Simulation summary

crystal; symmetry; method; result
V2Mn3Ge2; R3m; r2SCAN; "minimum Mn–Ge interatomic distance 2.51 Å; minimum V–Mn interatomic distance 2.51 Å"
trigonal Ta3Cr8Al; P3m1, no. 156; r2SCAN; "stiffness matrix element C11 383 GPa; stiffness matrix element C12 179 GPa; stiffness matrix element C13 172 GPa; stiffness matrix element C33 385 GPa; stiffness matrix element C44 77.7 GPa; stiffness matrix element C14 2.0 GPa"
triclinic C20H36I2N4NiO2; P-1, no. 2; r²SCAN+rVV10; "stiffness matrix element C44 6.1 GPa; stiffness matrix element C55 5.4 GPa; stiffness matrix element C66 5.2 GPa; stiffness matrix element C14 -1.3 GPa; stiffness matrix element C15 0.3 GPa; stiffness matrix element C16 -3.6 GPa"
rhombohedral La8SiBi3Te4; R-3m, no. 166; r²SCAN+rVV10; E_f -1.54 eV/atom
tetragonal CsTl2ZnCl5; I4/mcm, no. 140; r²SCAN+rVV10; "electric field gradient (EFG) V_zz at zinc nuclei -1.52 ×10²¹ V/m²; EFG asymmetry parameter η at the Zn site 0.00; unsigned quadrupole coupling constant (QCC) of Zn 4.50 MHz; highest-frequency Zn NQR line 1.35 MHz"
BaSr3Mn4O12; P-6m2; r²SCAN+U; "K/μ 1.72; longitudinal sound velocity v_L 6.55 km/s; shear wave velocity 3.75 km/s; v_m 4.16 km/s; Debye temperature (Θ_D) 542 K; κ_ph,min 1.5 W m⁻¹ K⁻¹"
tetragonal PdPt4Cu4; I4/mmm, no. 139; r2SCAN; "NN Cu–Cu separation 2.56 Å; minimum Pt–Cu interatomic distance 2.64 Å; minimum Pd–Cu interatomic distance 2.72 Å"
tetragonal AuZn4; I4/m, no. 87; r2SCAN; "elastic shear modulus 20.8 GPa; elastic modulus 58.7 GPa; Poisson ratio (ν) 0.41; density 10.4 g/cm3; B 110 GPa; universal anisotropic index 0.58"